Computed values

AsCa<sub>2</sub>H (P4/mmm, No. 123), neutral hydrogen monovacancy, 32-atom cell
functional: PBEsol+D3(BJ)
remark: doubtful: a missing or small moment may come from starting with too little spin, or none
net spin moment of the cell: 0.000 μB
largest spin moment on one atom: 0.000 μB

InLi<sub>2</sub>O<sub>4</sub>Sc (I-4m2, No. 119)
functional: DFT (r2SCAN)
mean electron mass: 0.43 m_e

ordered NbAs<sub>0.5</sub>P<sub>0.5</sub>(010) surface (Imm2, No. 44), 15.3 Å film
functional: PET-OMAD-S (machine-learned potential)
surface energy: 2.5 J/m2

wurtzite MgTe
functional: LAK
calculated widest gap near the Fermi level: 3.270 eV
calculated gap between filled and empty levels: 3.270 eV
experiment: band gap = 3.49 eV (β, wurtzite, direct)